Simulation summary

## α-Al2O3 (No. 167), H_{i}–Mg_{Al} complex, charge -1, spin 1/2, about C3 symmetry, nucleus: Al with 6 O at 1.88 to 1.97 Å and 1 H at 1.91 Å, 1.91 Å from the atom with the most spin
HSE results
remark: this charge is never the stable one; the isotropic part lacks core polarization
smallest-magnitude principal value of the ²⁷Al hyperfine tensor: -22.7 MHz
aluminum-27 A-tensor principal value ranked second by magnitude: -32.3 MHz
largest-magnitude principal value of the ²⁷Al hyperfine tensor: -32.3 MHz

## wurtzite AlN (No. 186), V_{Al}–O_{N} complex, charge -1, spin 1/2, about C1 symmetry, nucleus: Al with 4 N at 1.87 to 1.89 Å, 1.88 Å from the atom with the most spin
HSE results
remark: the isotropic part lacks core polarization
smallest-magnitude principal value of the ²⁷Al hyperfine tensor: -22.6 MHz
aluminum-27 A-tensor principal value ranked second by magnitude: -26.5 MHz
largest-magnitude principal value of the ²⁷Al hyperfine tensor: -27.0 MHz